Computed values

We ran r²SCAN on Pd migration by the vacancy mechanism in Ru2Al3 (I4/mmm) (on Ru's site, paired with a vacancy of Ru) and found that its q$_{Bader}$(Pd) at the transition state is -2.10 e, its Pd magnetic moment at the saddle point is 0 μ_B, its V$_{rel}$ (saddle point) is 5.3 Å³, its closest Pd-Al contact in the saddle-point configuration is 2.54 Å and its closest Pd-Ru contact in the saddle-point configuration is 2.99 Å.
When Pd migration by the vacancy mechanism in HfC (Fm-3m) (on C's site, paired with a vacancy of C) is calculated with r²SCAN, the q$_{Bader}$(Pd) at the transition state is -1.10 e, the Pd magnetic moment at the saddle point is 0 μ_B, the V$_{rel}$ (saddle point) is 20.9 Å³, the closest Pd-C contact in the saddle-point configuration is 2.18 Å and the closest Pd-Hf contact in the saddle-point configuration is 2.49 Å.